Computed values

Ti4C2TeSe3 (Amm2)
functional: rev-vdW-DF2
average nearest-neighbor distance around Se (CN = 4): 2.642 Å

MgCdZn2SeS3 (Cm)
functional: PBEsol
average nearest-neighbor distance around Se (CN = 4): 2.491 Å
average nearest-neighbor distance around S (CN = 4): 2.415 Å

Cd3ZnTe2Se2 (Amm2)
functional: r2SCAN
average nearest-neighbor distance around Se (CN = 4): 2.642 Å

Cu2In2SSe3 (C2)
functional: PBE
average nearest-neighbor distance around Se (CN = 4): 2.553 Å